Computed values

## LiGaS2 (Pna21)
r2SCAN results
dE_g/dT near 300 K (fixed lattice, r2SCAN phonons): -0.929 meV/K

## cubic barium tin oxide (Pm3̄m)
r2SCAN results
dE_g/dT near 300 K (fixed lattice, r2SCAN phonons): -0.172 meV/K